Calculated properties

Q: What does DD-r2SCANH give for a neutral Au-on-Br antisite in Ca2AuO2Br [R-3m] (24-atom cell)?
A: The theoretical widest gap near the Fermi level is 4.678 eV and the theoretical gap between filled and empty levels is 4.678 eV.